First-principles data

According to hybrid DFT (HSE06), an Al vacancy close to the SiO2/Al0.25Ga0.75N interface for the two polar orientations of Al0.25Ga0.75N (interface 1 (SiO2 against metal-polar (0001) Al0.25Ga0.75N), 5.9 Å into Al0.25Ga0.75N, bonded to 4 N) (remark: one site in one model) has a net spin moment (charge state -3) of 0.00 μB and a shortest distance across the vacancy, N-N (charge state -3) of 3.52 Å. According to RPBE//rev-vdW-DF2, the reaction NiCp(NO)* → Ni(NO)* + (Cp)* on Ni-terminated δ-Ni2Si(100) (axes b < a < c) (remark: an adsorbate's ring lies on the surface, and has nearly left its metal) has an activation barrier from the adsorbed reactant of 1.00 eV. At the TASK on r2SCAN geometries level, O-site-doped InGaZnO4 (R3m, Se/(Se + O) = 1.56 at.%, N_Se = 7.7×10²⁰ cm⁻³) (separate Ga and Zn layers, neutral dopants (periodic supercell), site neighbored by 1 Ga and 3 Zn, pristine r2SCAN lattice, site symmetry 3m, spin-orbit coupling excluded) (remark: not checked against measurements; another form is close in energy, and other methods may prefer it) shows a band velocity relative to the undoped band's (corrected for the array's band folding, conduction band, at the level that one electron per dopant would reach) of 1.03, a spectral weight kept by the unfolded band (conduction band, at the level that one electron per dopant would reach) of 97 %, a share of the band on Se (conduction band, at the level that one electron per dopant would reach) of 1.1 % and a share of the band on the replaced atom before doping (conduction band, at the level that one electron per dopant would reach) of 0.7 %. According to DFT (r2SCAN), W_Hf–H_i in monoclinic hafnium oxide (spin state with total moment 1 μB for defect charge 0 and 2 μB for defect charge -1) (remark: this method missed its lab check) has a transition level above valence band (0/-1) of 3.96 eV and a transition level below conduction band (0/-1) of 0.62 eV. At the r2SCAN + harmonic transition-state theory level, an O vacancy near the interface of SiO2 on Si0.75Ge0.25(110) strained to Si (0.1 Å into the Si0.75Ge0.25 from interface 1, total charge +1, reaction: Si-H-Si → Si-Si + H on a nearby anion) (remark: one path at one site in one model; only H's modes are counted; no tunnelling; not checked against measurements) shows a kinetic isotope effect on the forward rate, hydrogen over deuterium (at 125 °C) of 1.9 and a kinetic isotope effect on the forward rate, hydrogen over deuterium (at 400 °C) of 1.6. According to r2SCAN ΔSCF on r2SCAN+rVV10 geometries, a C atom (bonded to 2 H, N and C; 3.3 Å above the adsorbate-free surface's top heavy atom; one of 2 alike) of intact adsorbed Ta(NtBu)(NEt2)3 on pristine α-Al2O3(0001) (surface coverage 0.73 nm⁻²) (remark: its lab check passed, but had no case like this; partly dissociated, with a bond stretched by over 18%) has a core-level C 1s binding energy (from the vacuum level of the adsorbate-free surface, calibrated to one measured line) of 290.75 eV. According to HISS, Ti on Zn's site in zinc-blende ZnS (space group F-43m) (net spin 1 μB at charge +1 and 2 μB at charge 0) (remark: this method missed its lab check) has a transition level above valence band (+1/0) of 1.94 eV and a transition level below conduction band (+1/0) of 1.99 eV. At the ωB97M-V/SMD//B3LYP-D4 with no outer waters level, the aqueous [Y(H2PO4)2(H2O)6]⁺ ion (square antiprismatic, singlet, ligand bound by 2 phosphoryl O, protonated at phosphoryl O ×4; ligand, in any protonation state: phosphate) shows a lowest Wiberg bond order from Y to the ligand's phosphoryl O of 0.39, a highest Wiberg bond order from Y to the ligand's phosphoryl O of 0.42, a lowest Wiberg bond order from Y to water of 0.29 and a highest Wiberg bond order from Y to water of 0.32. At the DFT (r2SCAN) level, interfacial Ga in the Cu(111)/SiO2(0001) coincidence interface (crystalline SiO2, α-quartz structure, O-terminated) (substitution at the most compressed Cu site, coverage one solute per 0.66 nm², 4 and 1 surface cells matched, relative rotation 0°, SiO2 strained 2.8% and 2.8%) (remark: not checked against measurements; an idealized interface, with no sites tried inside the SiO2) shows a segregation energy from a substitutional site in bulk Cu (negative if bound) of 0.07 eV. According to PBEsol with a finer k-mesh on r2SCAN+rVV10 geometries, a shorted metal-ferroelectric-metal structure of Pca2_1 ZrO2(001) with O-terminated IrO2(100) as top and bottom electrodes (8 cation planes thick, rutile IrO2 strained to fit the film, single domain, polarization counted from cubic fluorite, polarized from bottom to top, with one O moved from the film's outermost layer into the electrode at the top interface, one per 80 Å², neutral cell) (remark: the same calculation in r2SCAN+rVV10 missed its lab check; an electrode reconstructed; the film didn't stay uniform, so its phase and any polarization are only the starting ones) has an energy to move that O into the electrode of 5.62 eV. At the rev-vdW-DF2 level, the reaction Ni(iPr-dad)2* → Ni(iPr-dad)* + iPr-dad* on Ni/Si-terminated NiSi(111) precovered with 7.8 Ni per nm² (1.54 nm² cell, iPr-dad: 1,4-diisopropyl-1,4-diazabutadiene) (remark: DFT didn't follow the whole path) shows a Ni-N distance in the transition state (breaking bond) of 2.69 Å, a magnitude of the transition state's imaginary frequency (rigid slab) of 104 cm-1, a net Bader charge on the adsorbate in the transition state of -0.55 e and a zero-point correction to the forward barrier of -0.09 eV. At the rev-vdW-DF2//r2SCAN+rVV10 level, the reaction Co* + H(Me2amd)(g) → Co(Me2amd)* + H* (on O) (Me2amd = N,N'-dimethylacetamidinate) at a top Co atom (originally bonded to 5 O) on unpassivated CoO(100) surface (1.42 nm² supercell) (remark: not checked against measurements; a state may be metastable; its electronic state is in doubt) shows a reaction energy of the ligand's uptake of -1.43 eV. According to DFT (r2SCAN), Zn on Sn's site in rutile SnO2 (space group P42/mnm) (net spin 3 μB at charge +1 and 2 μB at charge 0) (remark: the same atoms are lower as another defect; one charge would lose its carrier to a band; such barriers missed their lab check, and real ones can be far lower) has a Marcus capture barrier (electron capture at charge +1) of 1.97 eV, a classical capture barrier from the configuration-coordinate curves (hole capture at charge 0) of 0.21 eV and a Marcus capture barrier (hole capture at charge 0) of 0.21 eV. According to HSE06 ΔSCF, an O atom (bonded to 1 Si at 1.67 Å and 2 Hf at 2.11 to 2.27 Å; 4.7 Å from the defect's centre; 0.4 Å into the amorphous SiO2 from the SiO2/HfO2 interface nearest the channel's upper face) at an O vacancy (charge +2; 0.5 Å into the amorphous SiO2 from the SiO2/HfO2 interface nearest the channel's upper face) in a stack of HfO2/SiO2 on Si(001) (remark: atoms' shifts narrowly missed their lab check; one small model of the interface; includes a wider rearrangement of the stack; the defect has rebonded away from its first site; a final state kept from drawing electrons into an empty level; not converged with the cell's size) has a core-level O 1s binding-energy shift (relative to the mean line inside the amorphous SiO2 on the channel's upper face without the defect) of 0.08 eV. At the TASK level, V_Ga near the HfO2/GaN(0001) interface (depth 6.1 Å in GaN, interface 1 = Ga-polar (0001) GaN meeting HfO2, 4 N nearest neighbours) (remark: one site in one model; a metastable level in HSE06; the same calculation in HSE06 missed its lab check) shows a transition level above valence band of GaN (-1/-2) of 1.20 eV. At the LAK on r2SCAN geometries level, a Zn atom (bonded to 5 O; to 4 O without the defect; 3.82 Å from the defect) at interstitial H (charge -1; as H on metal; nearest metals Ga at 1.6 Å, Zn at 1.7 Å, Zn at 2.8 Å, Ga at 3.1 Å and Zn at 3.4 Å) in non-crystalline Ga-Zn oxide of metal composition Ga:Zn = 1:2 (remark: such values missed their lab check; a learned potential made the glass; usually not the lowest form at this charge; includes a lasting rearrangement of the glass) shows a quadrupole coupling C_Q of ⁶⁷Zn of 18.5 MHz. According to rev-vdW-DF2//r2SCAN+rVV10, the ligand transfer F* + SiCl2(CH3)2 → Cl* + SiFCl(CH3)2, which hands Cl to a top Hf atom (originally bonded to 6 F) on non-crystalline HfOF2 (1.39 nm² supercell) (remark: not checked against measurements; one site of one small amorphous model) has an energy of the most strongly bound state found (relative to the separated reactants) of -1.10 eV and a reaction energy (from the most strongly bound state found to the separated products) of 0.94 eV. At the r2SCAN+rVV10 level, the reaction Ga-O + H2O → Ga-OH + H-O of one molecule with one Ga-O bond in non-crystalline InGaZnO4 (at one 1.87 Å bond picked as typical, with the attacked Ga bonded to 5 O, and the leaving O to 1 Ga, 2 Zn and 1 In at angles of 103°, 106° and 131° to the bond, at the transition state) (remark: a learned potential made the glass; other bonds change too; the attacked bond doesn't fully break) shows a distance from the attacked Ga to the leaving O of 1.96 Å, a distance from the attacked Ga to the molecule's O of 2.46 Å, a distance from the molecule's O to the transferred H of 1.47 Å and a distance from the leaving O to the transferred H of 1.02 Å. At the PBEsol ΔSCF on r2SCAN+rVV10 geometries level, a C atom (bonded to 2 H and 2 F) of intact adsorbed CH2F2 on bare TiN(100) (coverage 0.86 per nm²) (remark: its lab check passed, but had no case like this; the hole is probably overscreened in this small cell) shows a core-level C 1s binding energy (from the Fermi level, calibrated to one measured line) of 290.50 eV. According to r2SCAN+rVV10 with HSE06 band edges, a Ta_i center in tellurobismuthite (bismuth telluride) (remark: a lower state may be missing; spin-orbit coupling matters here, and is left out; less sure for a partly filled d or f shell; a charge may not be stable; this method missed its lab check) has a transition level above valence band (+4/+3) of 0.28 eV, a transition level below conduction band (+4/+3) of 0.56 eV, a transition level above valence band (+3/+2) of 0.61 eV, a transition level below conduction band (+3/+2) of 0.24 eV, a transition level above valence band (+2/+1) of 0.81 eV and a transition level below conduction band (+2/+1) of 0.03 eV. According to r2SCAN on r2SCAN+rVV10 geometries, an N atom (in C16H41HfN4, which has no bond to the surface; bonded to 2 C and Hf; one of 3 alike) of reacted Hf(NEt2)4 (turned into C16H41HfN4 (with H from the slab, with no bond to the surface)) on H_fcc/Ru(0001) at θ_H = 1 (surface coverage 0.63 nm⁻²) (remark: other products may be lower) has a Bader charge of N (ground state) of -1.28 e and a range of the initial-state N 1s shifts over the like atoms (highest less lowest) of 0.36 eV. According to PBE0-D3(BJ)//ωB97X-D3(BJ), the protonolysis reaction IrF6(g) + PH3(g) → Ir(PH2)F5(g) + HF(g) (remark: the same calculation in ωB97M-V missed its lab check on activation energies; strong spin-orbit coupling is left out) has a transition-state enthalpy at 298 K (relative to the separated reactants, quartet path, step 2 of 2) of 33.1 kJ/mol. At the optB88-vdW//rev-vdW-DF2 level, the reaction SiHOCH3* → SiOCH3* + H* on Si-terminated ZrSi2(021) (axes c < a < b) (remark: the same calculation in rev-vdW-DF2 missed its lab check; the barrier may be too low, as DFT didn't follow the whole path) shows an activation barrier from the adsorbed reactant of 0.34 eV. At the ωB97X-D3(BJ) level, gaseous Te(NEt2)(OH) (name: (diethylamido)(hydroxo)tellurium) shows a Hirshfeld charge on the Te atom of 0.26 e, a Hirshfeld charge on the diethylamido ligand of -0.08 e and a Hirshfeld charge on the hydroxo ligand of -0.18 e. According to LAK on r2SCAN geometries, a Zn atom (bonded to 3 O and 1 H; to 3 O without the defect; 1.71 Å from the defect) at interstitial H (charge -1; as H on metal; nearest metals Zn at 1.7 Å, Zn at 1.7 Å, Zn at 2.8 Å, Zn at 3.1 Å and Ga at 3.2 Å) in non-crystalline Ga-Zn oxide of metal composition Ga:Zn = 1:1 (remark: such values missed their lab check; a learned potential made the glass; usually not the lowest form at this charge) has a quadrupole coupling C_Q of ⁶⁷Zn of 32.8 MHz. At the BEEF-vdW on rescaled rev-vdW-DF2 geometries level, diffusion of O toward the bulk at the Co/Si-terminated CoSi2(110) surface (1.2 O/nm², most stable surface site → most stable subsurface site within the top 2.15 Å) (remark: not checked against measurements; a lower route may have been missed) shows an overall barrier (without zero-point energy) of 3.42 eV. According to DFT (r2SCAN), an Ar_i center in cubic scandium oxide (space group Ia-3, #206) has a distance from the Ar atom to its nearest neighbour, O (charge -1) of 2.38 Å. According to DFT (r2SCAN), Br migration by the interstitial mechanism in cubic BAs (space group F-43m) (path: the lowest for long-range travel, charge -1) (remark: a rival form or path lies close; not checked against measurements) has a migration barrier at a hydrostatic volume change of -1.5% of 1.006 eV, a migration barrier at a hydrostatic volume change of +1.5% of 1.014 eV, a migration barrier at -2% biaxial strain in the (001) plane in the most favourable orientation of 0.852 eV, a migration barrier at +2% biaxial strain in the (001) plane in the most favourable orientation of 0.961 eV, a migration barrier at -1% strain under uniaxial stress along [110] in the most favourable orientation of 1.008 eV and a migration barrier at +1% strain under uniaxial stress along [110] in the most favourable orientation of 1.119 eV. At the RPBE on r2SCAN geometries level, solute Ir atoms in orthorhombic titanium disilicide (space group Cmcm, #63) (element-rich limits at μi = μi(pure element) or where a vacancy formation energy reaches zero, other compounds neglected) (remark: the same calculation in r2SCAN missed its lab check) shows an equilibrium activation energy of diffusion by Ti vacancies, from its most stable site (Ti-rich) of 9.30 eV, an equilibrium activation energy of diffusion by Si vacancies, from its most stable site (Ti-rich) of 1.38 eV, an equilibrium activation energy of diffusion by Ti vacancies, from its most stable site (Si-rich) of 5.86 eV and an equilibrium activation energy of diffusion by Si vacancies, from its most stable site (Si-rich) of 2.07 eV. At the hybrid DFT (HSE06) level, interstitial fluorine in amorphous gallium zinc oxide (Ga:Zn = 2:1) (site where it relaxes to a fluoride ion in charge state -1, F coordinated to two Zn atoms at 1.87 and 2.02 Å, EF at the CBM, relative to ½F2) (remark: a learned potential made the glass; not checked against measurements; one site in one model; includes a lasting rearrangement of the glass) shows a formation energy (charge -1) of -4.45 eV. According to HSE06-D3(BJ)//r2SCAN+rVV10, the etch step *ZrF3 + HF(g) → *ZrF3-F + H (on 1 F) (HF splitting its H-F bond; once the site has reacted with 3 HF) on bare monoclinic ZrO2(001) (1.07 nm² cell) (remark: not checked against measurements; other bonds change too; the product isn't quite the equation's; the surface is metastable, as it has a lower form) has a reverse barrier of 0.52 eV. At the harmonic transition-state theory on RPBE//rev-vdW-DF2 level, the elementary step CH3CH(CH3)OH* → CH3CH(CH2)OH* + H* on Cl-covered Ir(111) with 7.8 preadsorbed Cl atoms per nm² (supercell area of 1.03 nm²) (remark: the layer rearranges into a higher form than its reference, and a lower one may exist; the search may have missed a lower arrangement of the layer; may be too fast, as any rise to the separated fragments isn't counted; the reactant is unbound in this method, so this means little) shows a log10 of the forward rate constant in s⁻¹ (200 °C) of -2.0, a log10 of the forward rate constant in s⁻¹ (300 °C) of 0.4 and a log10 of the forward rate constant in s⁻¹ (400 °C) of 2.2.